Simulation summary

r2SCAN-D4//ωB97X-D3(BJ) gives the gas-phase dissociative ionization e⁻ + CuCp(SMe2) → Cu(SMe2)⁺ + Cp + 2 e⁻ (remark: not checked against measurements) a thermodynamic energy threshold E_thr at 0 K of 9.24 eV.

CCSD(T)//ωB97X-D3(BJ) gives the ionizing collision of an electron with a free RuHCl3 molecule producing RuHCl2 + Cl⁺ + 2e (remark: not checked against measurements; some of this molecule's thresholds have a large triples correction; a ground state's spin is unsure) a thermodynamic energy threshold E_thr at 0 K of 15.33 eV.

ωB97M-V//ωB97X-D3(BJ) predicts that the gas-phase dissociative electron attachment e⁻ + CrO2Me2 → Cr(O)Me2⁻ + O (remark: not checked against measurements; unsure, as CCSD(T) disagrees; the double hybrid and the other functionals disagree) has a thermodynamic energy threshold E_thr at 0 K of 2.92 eV.

CCSD(T)//ωB97X-D3(BJ) predicts that the gas-phase dissociative ionization e⁻ + Ru(CO)(CNMe) → Ru(CO)⁺ + CNMe + 2 e⁻ (CNMe: methyl isocyanide) (remark: not checked against measurements; some of this molecule's thresholds have a large triples correction; a ground state's spin is unsure) has a thermodynamic energy threshold E_thr at 0 K of 9.51 eV.

CCSD(T)//ωB97X-D3(BJ) predicts that the gas-phase dissociative ionization e⁻ + SiCpF2 → SiF2⁺ + Cp + 2 e⁻ (remark: not checked against measurements) has a thermodynamic energy threshold E_thr at 0 K of 11.79 eV.

B2GP-PLYP-D3(BJ)//ωB97X-D3(BJ) gives the gas-phase dissociative ionization e⁻ + NbF3Cl2 → NbF2Cl2 + F⁺ + 2 e⁻ (remark: not checked against measurements) a thermodynamic energy threshold E_thr at 0 K of 22.27 eV.

ωB97M-V//ωB97X-D3(BJ) gives the gas-phase ion-pair formation e⁻ + RuCp(SiH3)(CO) → RuCp(CO)⁺ + SiH3⁻ + e⁻ (remark: not checked against measurements) a thermodynamic energy threshold E_thr at 0 K of 8.41 eV.

r2SCAN-D4//ωB97X-D3(BJ) predicts that the gas-phase dissociative ionization e⁻ + GaCl2(NC4H8) → GaCl(NC4H8) + Cl⁺ + 2 e⁻ (ligand: pyrrolidino) (remark: not checked against measurements) has a thermodynamic energy threshold E_thr at 0 K of 17.33 eV.

PBE0-D3(BJ)//ωB97X-D3(BJ) predicts that the gas-phase dissociative ionization e⁻ + AlH2Me → AlHMe⁺ + H + 2 e⁻ (remark: not checked against measurements) has a thermodynamic energy threshold E_thr at 0 K of 10.07 eV.

r2SCAN-D4//ωB97X-D3(BJ) predicts that the gas-phase dissociative electron attachment e⁻ + MoO(OMe) → Mo(OMe) + O⁻ (remark: not checked against measurements) has a thermodynamic energy threshold E_thr at 0 K of 5.29 eV.

B2GP-PLYP-D3(BJ)//ωB97X-D3(BJ) gives the electron-impact fragmentation of Zr(CF3)Cl3 gas into the positive ion ZrCl3⁺ and the negative ion CF3⁻ (remark: not checked against measurements) a thermodynamic energy threshold E_thr at 0 K of 8.96 eV.

r2SCAN-D4//ωB97X-D3(BJ) gives the gas-phase dissociative ionization e⁻ + AsH2(OtBu) → AsH2⁺ + OtBu + 2 e⁻ (remark: not checked against measurements) a thermodynamic energy threshold E_thr at 0 K of 12.25 eV.

ωB97M-V//ωB97X-D3(BJ) gives the gas-phase dissociative electron attachment e⁻ + Si(OMe)2 → Si(OMe)⁻ + OCH3 (remark: not checked against measurements) a thermodynamic energy threshold E_thr at 0 K of 4.44 eV.

PBE0-D3(BJ)//ωB97X-D3(BJ) gives the gas-phase dissociative ionization e⁻ + SnCl3(NEt2) → SnCl2(NEt2)⁺ (as loosely held pieces) + Cl + 2 e⁻ (remark: not checked against measurements) a thermodynamic energy threshold E_thr at 0 K of 9.35 eV.

ωB97M-V//ωB97X-D3(BJ) predicts that the gas-phase dissociative ionization e⁻ + Mn(EtCp)2 → Mn(EtCp) + EtCp⁺ + 2 e⁻ (remark: not checked against measurements; far from the other functionals; a ground state's spin is unsure) has a thermodynamic energy threshold E_thr at 0 K of 11.06 eV.

ωB97M-V//ωB97X-D3(BJ) gives the gas-phase dissociative electron attachment e⁻ + MeCp → C6H6 (SMILES CC1=CC=C[C]1) + H⁻ (parent molecule: methylcyclopentadienyl radical) (remark: not checked against measurements) a thermodynamic energy threshold E_thr at 0 K of 4.12 eV.

CCSD(T)//ωB97X-D3(BJ) predicts that the gas-phase dissociative ionization e⁻ + SnH3(OiPr) → SnH3 + OiPr⁺ (rearranged) + 2 e⁻ (remark: not checked against measurements) has a thermodynamic energy threshold E_thr at 0 K of 9.11 eV.

B2GP-PLYP-D3(BJ)//ωB97X-D3(BJ) predicts that the gas-phase dissociative ionization e⁻ + Ir(Me-amd)2 → Ir(Me-amd)⁺ + Me-amd + 2 e⁻ (Me-amd: N,N'-dimethylacetamidinato) (remark: not checked against measurements) has a thermodynamic energy threshold E_thr at 0 K of 11.21 eV.

ωB97M-V//ωB97X-D3(BJ) gives the gas-phase dissociative electron attachment e⁻ + HfEtCl → HfEt⁻ + Cl (remark: not checked against measurements; the spin-orbit correction may lower a closed shell slightly too much) a thermodynamic energy threshold E_thr at 0 K of 5.31 eV.

B2GP-PLYP-D3(BJ)//ωB97X-D3(BJ) predicts that the gas-phase dissociative ionization e⁻ + SnBrI2 → SnI2⁺ (rearranged) + Br + 2 e⁻ (remark: not checked against measurements) has a thermodynamic energy threshold E_thr at 0 K of 10.21 eV.

ωB97M-V//ωB97X-D3(BJ) gives the gas-phase dissociative electron attachment e⁻ + Ti(OMe) → Ti + OCH3⁻ (remark: not checked against measurements; a ground state's spin is unsure) a thermodynamic energy threshold E_thr at 0 K of 2.33 eV.

B2GP-PLYP-D3(BJ)//ωB97X-D3(BJ) predicts that the gas-phase dissociative ionization e⁻ + AsI2 → AsI + I⁺ + 2 e⁻ (remark: not checked against measurements) has a thermodynamic energy threshold E_thr at 0 K of 12.25 eV.

PBE0-D3(BJ)//ωB97X-D3(BJ) predicts that the gas-phase dissociative electron attachment e⁻ + ZrCl(NMe2) → ZrCl + NMe2⁻ (remark: not checked against measurements; a ground state's spin is unsure) has a thermodynamic energy threshold E_thr at 0 K of 3.51 eV.

ωB97M-V//ωB97X-D3(BJ) gives the gas-phase ion-pair formation e⁻ + Mo(NtBu)2(NH2)2 → Mo(NtBu)(NH2)2⁻ + NtBu⁺ (rearranged) + e⁻ (remark: not checked against measurements) a thermodynamic energy threshold E_thr at 0 K of 9.93 eV.